DFT results

compound; space group; case; method; remark; result
hexagonal 2H-WS2 (P63/mmc) with S sites 2.08% occupied by N (7.7×10²⁰ dopants/cm³); -; bulk layered structure, periodically repeated neutral impurities, r2SCAN+rVV10 lattice of the pure host, spin-orbit coupling not included; LAK on r²SCAN+rVV10 geometries; the same calculation in HSE06 missed its lab check; "computed shift in band-gap energy when the undoped host is given as many holes, balanced by a uniform negative background charge 0.003 eV; hole optical mass in the jellium-doped pure host at equal carrier density 0.777 m₀; unscreened Drude plasma frequency of the pure host with equivalent jellium-compensated hole doping 1.17 eV"
amorphous SiO2 with 4.1 OH per nm²; -; etch step (*O)3Si(OH) + HF(g) + HF(g) → (*O)2SiF(OH) + *OH + HF(g) (HF breaking the Si-O back bond, with a second HF as the proton's relay), at a site where one Si atom starts bonded to O at 1.60, O at 1.63, O at 1.64, O at 1.64 Å, 1.45 nm² cell; transition-state theory on RPBE//r²SCAN+rVV10; "r2SCAN+rVV10 missed its lab check on barriers; one patch of a glass that a learned potential made; one site of one small amorphous model; the surface is metastable, as it has a lower form"; "log10 of the rate constant (s⁻¹) from the adsorbed state at 25 °C -3.2; log10 of the rate constant (s⁻¹) from the adsorbed state at 250 °C 3.3"
nickel silicide NiSi2; #225; exactly stoichiometric; RPBE + transition-state theory with r²SCAN vibrations; "the same calculation in r2SCAN missed its lab check on diffusion in compounds; which defect holds an off-stoichiometry is unsure; leaves out a mechanism that could be faster"; "Arrhenius activation energy of the Si net-transport diffusion coefficient (not the tracer one) at 300 °C 1.89 eV; log₁₀ of the Si diffusivity for net mass transport (not the tracer diffusivity) in cm²/s at 100 °C -27.1; log₁₀ of the Si diffusivity for net mass transport (not the tracer diffusivity) in cm²/s at 300 °C -18.1; log₁₀ of the Si diffusivity for net mass transport (not the tracer diffusivity) in cm²/s at 400 °C -15.6"
Ni2P; P-62m; -; optB88-vdW//rev-vdW-DF2; not checked against measurements; "harmonic Gibbs free energy of formation at 200 °C from solid Ni and black phosphorus -0.442 eV/atom; harmonic Gibbs free energy of formation at 300 °C from solid Ni and black phosphorus -0.445 eV/atom; harmonic Gibbs free energy of formation at 400 °C from solid Ni and black phosphorus -0.448 eV/atom"
Si(100)-(2×1):H with one H on each dimer atom; -; "etch step (*Si)Si(OH)3 + H2O(g) → *SiH + Si(OH)4(g) (H2O breaking the last Si-Si back bond; once the site has reacted with 2 H2O), cell area 1.18 nm²"; ωB97M-V//r²SCAN+rVV10 with a CCSD(T) cluster correction; not checked against measurements; "initial-state adsorption energy E_ads (negative values indicate binding) -0.42 eV; ΔE_rxn (separated reactants → separated products) -1.10 eV; energy of the adsorbed product state with respect to the separated reactants -1.49 eV; E_des of the gaseous product 0.39 eV"
bare W(110); -; "reaction Ru(tmm)(CO)3 → Ru(tmm)(CO)2* + CO* (Ru(tmm)(CO)3 = tricarbonyl(trimethylenemethane)ruthenium) at a full inhibitor layer of butanethiol (bound by BuSH → C4H9* + S* + ½ H2; 2.7 per nm²), less one molecule per cell,, 1.48 nm² cell"; rev-vdW-DF2//r²SCAN+rVV10; "not checked against measurements; the inhibitors move aside, over an unknown barrier"; energy of the adsorbed products relative to the separated reactants -3.31 eV
clean (0001) surface of ruthenium; -; "reaction Hf(MeCp)2Me(OMe) → Hf(MeCp)2(OMe)* + Me* (Hf(MeCp)2Me(OMe) = methoxo(methyl)bis(methylcyclopentadienyl)hafnium) at a full inhibitor layer of bis(dimethylamino)dimethylsilane (bound by SiMe2(NMe2)2 → SiC6H17N2* + ½ H2; 1.9 per nm²), supercell area of 1.57 nm²"; r²SCAN+rVV10; "an unconfirmed saddle; the inhibitors move aside, over an unknown barrier"; "d(Hf–C) of the reacting pair at the TS 3.31 angstrom; d(C–Ru) of the reacting pair at the TS 2.23 angstrom"
one K atom on suspended single-layer 1T-PtSe2 with a closest-spaced pair of V_Se, one per face; -; at the transition state for crossing the sheet; r²SCAN+rVV10; -; "out-of-plane distance from the centre plane of the sheet 0.29 angstrom; q_Bader(K) 0.76 e; Hirshfeld magnetic moment of K 0.02 μ_B; M_tot 1 μ_B; shortest potassium–platinum distance 2.82 angstrom; shortest potassium–selenium distance 3.15 angstrom"
titanium silicide TiSi2; #70; Ti-rich by 0.2 at.%, a < b < c; RPBE + transition-state theory with r²SCAN vibrations; "the same calculation in r2SCAN missed its lab check on diffusion in compounds; leaves out a mechanism that could be faster; a lower path may exist"; "activation energy for net-transport (non-tracer) diffusion of whole formula units along the a axis at 300 °C 3.18 eV; lg(D_∥a/(cm²/s)) for net, non-tracer transport of complete formula units, T = 100 °C -44.5; lg(D_∥a/(cm²/s)) for net, non-tracer transport of complete formula units, T = 300 °C -29.6; lg(D_∥a/(cm²/s)) for net, non-tracer transport of complete formula units, T = 400 °C -25.4"
4H-SiC (P63mc) doped with germanium to 1.0×10²¹ cm⁻³ (2.08% of the carbon sites); -; periodically repeated neutral dopants, k site coordinated by 4 Si, r2SCAN lattice constants of the pristine host, site symmetry 3m, no SOC; TASK on r²SCAN geometries; "not checked against measurements; another form is close in energy, and other methods may prefer it"; "change in energy on doping of the lowest level arising from the conduction band edge splitting -0.068 eV; spectral weight (split conduction band edge, lowest level) 23 %; E(2nd-lowest split CBM level, doped) − E_CBM(undoped) -0.009 eV; unfolded spectral weight of the second-lowest component of the split conduction band minimum 58 %; doping-induced shift of the third-lowest sublevel of the split conduction band edge 0.130 eV; spectral weight of the third-lowest level into which the conduction band edge splits 9 %"
gaseous NiO; -; name: nickel monoxide; ωB97M-V//ωB97X-D3(BJ); not checked against measurements; vertical first electron affinity 1.35 eV
gas-phase reaction SbMe2Cl → SbMe2 + Cl; -; -; a collision-limit estimate on ωB97M-V//PBE0-D3(BJ); not checked against measurements; "upper bound on log10(k∞/s⁻¹) at 200 °C -21.9; upper bound on log10(k∞/s⁻¹) at 300 °C -15.2; upper bound on log10(k∞/s⁻¹) at 400 °C -10.5"